According to DFT (r2SCAN), S adatom on fcc Rh(100), one per surface cell (surface unit cell of area 116 Å²) has a mean Rh-S bond length at the interface with the substrate, added-atom bonds only of 2.32 angstrom.